Calculated properties

DD-PBE0 predicts that Si self-diffusion along the Σ9 (221)[1-10] symmetric tilt grain boundary in diamond-cubic Si (charge state 0) (remark: not checked against measurements; a lower path may exist) has an Em of the Si self-interstitial along [1-10] of 0.48 eV and an Em of the Si self-interstitial along [11-4] of 1.25 eV.